Simulation summary

Compound & Case & Method & Remark & Result \\
\hline
BI₃ adsorbate on a hydroxylated α-Al₂O₃(0001) surface with a bridging OH coverage of 15.3 per nm² & molecular adsorption, coverage 0.73 nm⁻² & rev-vdW-DF2//r2SCAN+rVV10 & not checked against measurements; a bond of the surface opens & adsorption energy (negative if bound) -1.65 eV \\
tBuCOOH adsorbed on α-cristobalite SiO2(101) with 4.9 single silanols per nm² & coverage 0.61 per nm², intact & ωB97M-V//r2SCAN+rVV10 & the same calculation in r2SCAN+rVV10 missed its lab check & adsorption energy (negative if bound) -1.02 eV \\
benzaldehyde adsorbed on Si(100)-(2×1), with one OH and one H on each dimer, and every OH on the same side of the row & molecular adsorption, coverage 0.85 nm⁻² & rev-vdW-DF2//r2SCAN+rVV10 & not checked against measurements; at best metastable, as a reacted form is lower in r2SCAN+rVV10 & adsorption energy (negative if bound) -0.84 eV \\
MoOBr3 adsorbed on Mo(110) precovered with 8.0 O per nm² & 1.12 nm² cell & RPBE//rev-vdW-DF2 & the same calculation in rev-vdW-DF2 missed its lab check on clean surfaces; the layer rearranges into a higher form than its reference, and a lower one may exist & adsorption energy (negative if bound) -1.63 eV; change in adsorption energy from the clean surface (positive if weaker) 2.06 eV \\
EtSH adsorbed on hydroxylated monoclinic HfO2(001), with 7.6 bridging OH per nm² & coverage 0.95 per nm², intact & RPA@PBEsol//r2SCAN+rVV10 & not checked against measurements & adsorption energy (negative if bound) -0.72 eV \\
SiH₃OC(CH₃)(CHC(CH₃)(O)) on Ru(101̄1) & - & rev-vdW-DF2 & this method missed its lab check; a lower, chelated state may have been missed; some starts fell apart, so it may be short-lived & adsorption energy (negative if bound) -1.14 eV; formation energy (against CH4(g), H2O(g), SiH4(g) and H2(g)) 4.00 eV \\